{"compound": "zinc blende CdTe", "space_group": "No. 216", "system": "Hf_Cd", "method": "r2SCAN+rVV10", "nearest-neighbor Hf-Te distance (charge state +1) [Å]": 2.77, "off-center displacement of Hf (charge state +1) [Å]": 0.06}
{"compound": "gaseous SnMe3(NCO)", "system": "name: (isocyanato)trimethyltin", "method": "binary-encounter-Bethe (BEB) theory on G0W0 levels//ωB97X-D3(BJ)", "remark": "not checked against measurements", "incident electron energy at maximum ionization cross section [eV]": 74}
{"compound": "the second intermediate in the aqueous cleavage of the Si-O bond of SiF3-OSiH3 (a cluster model of SiO2) by H3PO4", "system": "6 further explicit waters, etchant at 1 mol/L, associative path; at this point: adduct", "method": "ωB97M-V/SMD//B3LYP-D4", "Wiberg bond index of the Si–O bond to the leaving group": 0.54, "IAO partial charge of the central Si [e]": 1.93, "partial charge on the leaving oxygen from intrinsic atomic orbital analysis [e]": -1.00}
{"compound": "Si substituting for one Ni atom at a depth of 1.4 Å in Al-terminated NiAl(100)", "method": "r2SCAN+rVV10 on rescaled rev-vdW-DF2 geometries", "remark": "the same calculation in rev-vdW-DF2 missed its lab check on pure metals; metastable, as the impurity lies over 1 eV lower away from the site", "energy of segregation from the corresponding site 4.3 Å deep to this site (negative if favorable) [eV]": -0.25}
{"compound": "the gas-phase protolysis HfI4 + PH3 → Hf(PH2)I3 + HI", "method": "ωB97M-V//ωB97X-D3(BJ)", "remark": "this method missed its lab check on transition metals' reaction enthalpies", "H(products) − H(reactants) at 298 K [kJ mol⁻¹]": 127.6, "ΔG of reaction at 100 °C and 1 bar [kJ mol⁻¹]": 116.7, "ΔG of reaction at 200 °C and 1 bar [kJ mol⁻¹]": 113.2, "ΔG of reaction at 300 °C and 1 bar [kJ mol⁻¹]": 109.5, "ΔG of reaction at 400 °C and 1 bar [kJ mol⁻¹]": 105.6}
{"compound": "Si-rich hydrogenated amorphous silicon nitride (a-SiN:H, 13 at.% H, Si₅₂N₅₆H₁₆ supercell)", "system": "one triplet O2 molecule", "method": "PBE0-D3(BJ) on r2SCAN+rVV10 geometries", "remark": "not checked against measurements; the glass is a bond-switching model; the search can miss sites where the gas takes an electron or reacts", "ΔE_sol (free gas → lowest-energy site, negative if exothermic, median over 5 cells) [eV]": -0.04}
{"compound": "zinc-blende ZnS", "space_group": "F-43m", "system": "Li on Zn's site, with the pure elements as reservoirs", "method": "hybrid DFT (HSE06)", "remark": "a lower state may be missing; not checked against measurements", "midgap formation energy [eV]": -0.31, "equilibrium charge state for a mid-gap Fermi level [e]": -1, "formation energy (charge -1, Fermi level at VBM) [eV]": 1.38}
{"compound": "clean Co(0001)", "system": "surface Co atom (bonded to 9 Co, and to 2 C of the adsorbate; 0.1 Å above the adsorbate-free surface's top heavy atom; one of 3 alike) beside intact adsorbed thiophene, θ = 1.19 nm⁻²", "method": "PBEsol ΔSCF on r2SCAN+rVV10 geometries", "remark": "its lab check passed, but had no case like this; its calibration, in a metal, may not carry over; at best metastable, as a reacted form is lower; about the mean of a spin-split line", "Co 2p3/2 core-level binding energy relative to EF (calibrated against one experimental peak) [eV]": 778.28}
{"compound": "P-4m2 phase of InAlP₂ in which magnesium substitutes for 12.5% of the indium atoms (1.4×10²¹ dopants per cm³)", "system": "periodically doped ordered alloy, neutral impurities, r2SCAN cell parameters from before doping, excluding SOC", "method": "DFT (r2SCAN)", "remark": "the same calculation in HSE06 missed its lab check", "hole optical mass [m0]": 0.760, "Drude plasma frequency [eV]": 1.57}
{"compound": "W(NtBu)2(NMe2)2 adsorbed on 4H-SiC(0001), with one H on each top Si atom", "system": "coverage 0.64 per nm², intact", "method": "r2SCAN+rVV10", "E_def,surf [eV]": 0.00, "adsorbate contribution to the deformation energy [eV]": 0.01, "adsorbate-surface interaction energy relative to the deformed fragments [eV]": -0.62, "ΔEc,nl on adsorption (nonlocal dispersion term) [eV]": -0.58}
{"compound": "reaction Al(CH3CH(CH2)CH3)F2* → Al(CH3CH(CH2)CH3)F* + F* on Al-terminated D023-ZrAl3(110)", "method": "RPBE//rev-vdW-DF2", "intrinsic activation energy of the surface step, from the adsorbed reactant [eV]": 0.42, "transition-state energy referenced to the vapor-phase reactant [eV]": -0.84}
{"compound": "HCl/Si(111)-(2×2) (adatoms plus rest atoms) at 3.9 HCl nm⁻², from the clean surface", "system": "removal of one surface atom as SiCl2(g), simulation cell with a 1.53 nm² cross-section parallel to the surface", "method": "RPBE//r2SCAN+rVV10", "remark": "not checked against measurements; a rebuilt layer, which a real surface needn't reach; an upper bound", "removal energy at the easiest site found, with any ligands taken from the surface [eV]": 3.77}